| Crystal | Space group | Theory | Result |
|---|---|---|---|
| La10Sb3Te3 | P-62m, no. 189 | r2SCAN+rVV10 | plasma frequency 2.66 eV; rms Fermi velocity 3.67 ×10⁵ m/s; resistivity times mean free path 28.3 ×10⁻¹⁶ Ω m²; lowest plasma frequency 2.10 eV; highest plasma frequency 3.52 eV; resistivity times mean free path along best axis 17.6 ×10⁻¹⁶ Ω m² |
| TiMgRbBr6 | C2/c, no. 15 | r2SCAN+U+rVV10 | effective density of valence states at 300 K 3.6e+20 per cm³; distance to the next valence band of its spin 0.00 eV; distance to the valence top of the other spin 1.14 eV |
| Fr3Mg2F7 | I4/mmm | r2SCAN meta-GGA | mean electron mass 0.42 electron masses |
| Pu2BiTl3Te6 | C2/m, no. 12 | r2SCAN+rVV10 | hole mass (at 2° from the normal to the ab plane) 0.54 m_e; hole mass (at 2° from a) 0.78 m_e; hole mass (along b) 0.81 m_e |
| C16H13Cl2FN2OS | P-1, no. 2 | r2SCAN+rVV10 | electron density of states mass 11 m_e; effective density of conduction states at 300 K 9.7e+20 per cm³; distance to the next conduction band 0.03 eV; hole mass 8.9 m_e; hole density of states mass 6.2 m_e; effective density of valence states at 300 K 3.9e+20 per cm³ |
| K3Rb3Te2S4 | P-62m, no. 189 | r2SCAN+rVV10 | electron mass (along c) 0.072 m_e |
| ReAg2CsBr8 | P-1, no. 2 | r2SCAN+rVV10 | mean Bader charge (Cs) 0.86 e; mean Bader charge (Ag) 0.57 e; mean Bader charge (Re) 1.49 e; mean Bader charge (Br) -0.44 e |
| C9H16N2O6 | Cc | HSE06 hybrid DFT | calculated least direct gap 6.57 eV; calculated band gap with spin-orbit coupling 6.54 eV |
| Zn2Ag8Cu | C2/m, no. 12 | r2SCAN meta-GGA | resistivity times mean free path along worst axis 10.5 ×10⁻¹⁶ Ω m² |
| Li2Pb3PuS6 | C2/m | r2SCAN shifted to the HSE06 gap | refractive index at long wavelengths 2.88; electronic permittivity 8.32; refractive index at 589 nm 3.02; birefringence at long wavelengths 0.159; birefringence at 589 nm 0.196; onset of direct absorption at 1 per μm 1.44 eV |
| SnAl5Sr2Ba3 | P-6m2, no. 187 | r2SCAN meta-GGA | absorption of a small sphere in water (400 to 700 nm) 15 μm²/μm³; absorption of a small sphere in water (700 to 1350 nm) 5.1 μm²/μm³ |
| Ba3Al2Bi4 | C2/c | r2SCAN+rVV10 | elastic constant (C11) 58.3 GPa; elastic constant (C12) 16.1 GPa; elastic constant (C13) 22.5 GPa; elastic constant (C22) 75.5 GPa; elastic constant (C23) 15.2 GPa; elastic constant (C33) 49.0 GPa |
| GaCa2Br | P2_1/m, no. 11 | HSE06 hybrid DFT | calculated least direct gap 0.41 eV; calculated band gap with spin-orbit coupling 0.16 eV; calculated least direct gap with spin-orbit coupling 0.41 eV |
| Ga9Ru2Ca3 | Immm, no. 71 | r2SCAN meta-GGA | elastic constant (C44) 45.7 GPa; elastic constant (C55) 67.7 GPa; elastic constant (C66) 57.1 GPa |
| monoclinic Co2Na2TeO6 | - | r2SCAN+U | hole mass (along a) 8.7 m_e; hole mass (along b) 16 m_e |
| OsNa2K2O6 | C2/m, no. 12 | r2SCAN meta-GGA | nearest neighbours (Os–O) 1.85 Å; nearest neighbours (Na–O) 2.33 Å; nearest neighbours (K–O) 2.63 Å |